Calculated properties

When InGa5P5Sb (space group P3m1) (-1.2% biaxial strain in the (0001) plane) is calculated with SevenNet-0 (machine-learned potential) (remark: without LO-TO splitting), the ω_max(Γ) is 337 cm^-1. When Cu₂TlAlSe₃S (space group P1) is calculated with HSEsol, the excess enthalpy over a mechanical mixture of I4̄ Cu₂TlAlSe₄ and I4̄ Cu₂TlAlS₄ is 2.534 meV/atom. We ran GGA-PBEsol on spinel zinc gallate (-1% uniaxial strain along [111]) and found that its ε(0) is 11.1. When ZnGa2O4 (spinel, Fd-3m) is measured, the static permittivity is 9.8 (at 9 GHz, depends on ceramic density). We ran PET-OMAD-S (machine-learned potential) on Ga₂AlB₂P₅ (space group R3m) and found that its elastic stiffness constant C44 is 50.04 GPa, its ν_VRH is 0.260, its theoretical Vickers hardness (H_v, empirical model) is 8.751 GPa, its longitudinal wave speed c_L in a polycrystal is 7.207 km s⁻¹, its speed of sound (shear waves, polycrystal) is 4.104 km s⁻¹ and its θ_D from elastic constants is 532.9 K. We ran PET-OMat-S (machine-learned potential) on La₂GaAl₂Ge (space group P6̄m2) and found that its cell volume per atom is 24.1 Å³/atom. When PdSnF6 (space group R-3) (+1.5% biaxial strain in the (0001) plane, other dimensions held) is calculated with GGA-PBEsol, the density of electronic states g(E) within roughly 0.2 eV on either side of the Fermi level is 0.609 states/eV per atom, the strain energy is 0.215 meV/atom and the mean in-plane stress (negative in compression) is 0.218 GPa. When Nb₆C₂ON₃ (space group Cm) (-2.4% biaxial strain in the (001) plane) is calculated with PBEsol+DMFT, the maximum long-time d-shell magnetic moment in the paramagnetic phase is 0.053 Bohr magnetons, the maximum instantaneous local moment of a d shell is 1.637 Bohr magnetons and the quasiparticle mass enhancement is 1.065. When ordered Mo₀.₁₂₅W₀.₈₇₅ (space group P4/mmm) is calculated with r²SCAN, the density is 18.08 g cm⁻³, the mean nearest-neighbour (NN) spacing is 2.742 angstrom, the lattice parameter along the a axis is 4.479 angstrom, the c is 6.332 angstrom and the average of the 8 shortest interatomic distances from the Mo site is 2.741 angstrom.